r2SCAN+U gives cubic Ba₂NiRhO₆ in Fm3̄m, #225 a magnetic moment per atom of 0.0 Bohr magnetons per atom. r2SCAN+rVV10 predicts that tetragonal Cs₂SrEuSb₂ in P4̄m2, #115 has a magnetic moment per atom of 0.0 Bohr magnetons per atom. r2SCAN+U gives clinopyroxene CaFeSi₂O₆ a magnetic moment per atom of 0.0 Bohr magnetons per atom. DFT (r2SCAN) predicts that monoclinic Ti₈InSb₂ in C2/m, #12 has a magnetic moment per atom of 0.0 Bohr magnetons per atom. r2SCAN+U gives tetragonal CaMnO₃ in I4/mcm, #140 a magnetic moment per atom of 0.0 Bohr magnetons per atom. DFT (r2SCAN) predicts that monoclinic Ca₂MgSbO₆ in P2₁/c, #14 has a magnetic moment per atom of 0.1 Bohr magnetons per atom. r2SCAN+rVV10 gives K3La2PaSe6 in C2/m a magnetic moment per atom of 0.0 Bohr magnetons per atom. DFT (r2SCAN) gives orthorhombic Ag₃Mo₂O₈ in Cmce, #64 a magnetic moment per atom of 0.1 Bohr magnetons per atom.